First-principles data

SnHgCu2Se2S2 (#5) by DFT-r2SCAN (remark: without LO-TO splitting) → highest optical phonon frequency at Γ 322 cm⁻¹